Task: estimate the B2GP-PLYP-D3(BJ)//ωB97X-D3(BJ) result for dissociative electron attachment to gas-phase ZrOBr yielding ZrO⁻ + Br (remark: not checked against measurements).
Answer: minimum energy thermochemically required for the reaction at 0 K 3.16 eV

Task: estimate the HISS result for the hydrogen-zinc pair (H_{i}–Zn_{Si}) in diamond cubic elemental silicon (Fd-3m, No. 227) (net spin 1 μB at charge 0 and 0 μB at charge -1) (remark: such values missed their lab check).
Answer: vertical PL energy, conduction band electron captured by the defect at q = 0 0.81 eV, vertical optical transition energy for electron ionization at q = -1 1.18 eV, Eem for hole capture at q = -1 (vertical, if radiative) 0.24 eV and E_opt (vertical), hole photoionization to the valence band from charge 0 0.62 eV

Q: What does PBEsol give for the solute Al on the (0001) surface of ruthenium metal (Ru) (P63/mmc, No. 194) (unreconstructed, with the B step (close-packed, with a triangular microfacet), on the vicinal (01-19) surface with terraces 10.5 Å wide on average, between A and B steps in turn, one Al per 8.1 Å of step, with Al in place of a top-layer Ru atom in the terrace's middle)?
A: The height relative to the unrelaxed terrace is 0.08 Å and the d_min(Al-Ru) is 2.70 Å.

Q: What does scalar-relativistic r2SCAN give for an isolated F⁰–La⁰ atom pair (lowest electronic state found, classical scattering by the repulsive part of the potential, by centre-of-mass energy) (remark: not checked against measurements; the basis may hold a barely bound electron too tightly)?
A: The diffusion cross section at 3000 eV is 0.464 Å².

Q: What does RPBE//rev-vdW-DF2 give for IrCl3* + AlH2* → AlH2Cl* + IrCl2* on Ir(111) (remark: a bond is so stretched that an adsorbate may be little more than its pieces; no saddle, as the path falls straight to the products)?
A: The Ea along the proposed path (from separately adsorbed reactants) is 0.42 eV.

Task: estimate the scalar-relativistic r2SCAN result for an isolated Mg⁰–Tl⁰ atom pair (lowest electronic state found, spin-unrestricted).
Answer: expectation value of the S² operator with the atoms 0.25 Å apart 0.77, expectation value of the S² operator with the atoms 0.3 Å apart 0.75, expectation value of the S² operator with the atoms 0.35 Å apart 0.76, expectation value of the S² operator with the atoms 0.4 Å apart 0.76, expectation value of the S² operator with the atoms 0.45 Å apart 0.76 and expectation value of the S² operator with the atoms 0.5 Å apart 0.76

Task: estimate the r2SCAN (VASP) result for Ge on P's site at the coherent twin boundary on (111) in boron monophosphide (BP) (F-43m, No. 216) (a rotation twin, charge -1) (remark: not checked against measurements; uncertain by about 0.005 eV from the potential step across the fault).
Answer: dopant segregation energy at the site closest to the fault plane, taken from the side of the polar fault with the lower dopant energy, negative values meaning segregation is favored -0.084 eV

Q: What does optB88-vdW//rev-vdW-DF2 give for the reaction MoF5* + Si* → MoF4* + SiF* on Mo(110) (remark: this method puts whole depositions too far uphill)?
A: The reaction energy relative to isolated adsorbed species, without coadsorbate interactions is -0.82 eV.